Calculated properties

F at the [1-210](20-21) STGB in hcp Ru (tilt axis [1-210], boundary plane (20-21)), solute coverage of one atom per 0.72 nm²
functional: DFT (r2SCAN)
remark: not checked against measurements; the host has moments that may be an artifact
surface binding energy of the solute relative to a substitutional site in bulk Ru, negative for binding, for the site inherited from the cleaved boundary: -4.50 eV

Fe at the Ru(0001)/β-Si3N4(0001) coincidence interface, one impurity atom per 1.58 nm², near-coincidence match of 25:3 surface cells, in-plane rotation 30°, misfit accommodated by straining Si3N4 2.6% and 2.6%
functional: DFT (r2SCAN)
remark: not checked against measurements; an idealized interface, with no sites tried inside the Si3N4; the fracture surfaces are metastable
surface segregation energy E_seg^surf relative to substitution in bulk Ru, solute on the Ru fracture surface (negative if bound): -0.56 eV

Au at the coincidence interface of Ru(0001) with Ti-terminated TiN(111), one solute atom per 1.01 nm², matched at 16:13 surface cells, rotated by 13.9°, TiN strained by 0.3% and 0.3%
functional: DFT (r2SCAN)
remark: not checked against measurements; an idealized interface, with no sites tried inside the TiN; the conductor would break within itself first
surface segregation energy E_seg^surf relative to substitution in bulk Ru, solute on the Ru fracture surface (negative if bound): -1.62 eV